DFT results

vdW-DF2 predicts that N<sub>2</sub>O adsorbate on the unpassivated Ta-terminated θ-TaN(0001) surface (undissociated, 1.12 molecules/nm²) (remark: the surface is metastable, as it has a lower form; at best metastable, as a reacted form is lower in r2SCAN+rVV10) has a length of the shortest adsorbate-to-surface N-Ta bond of 2.12 Å.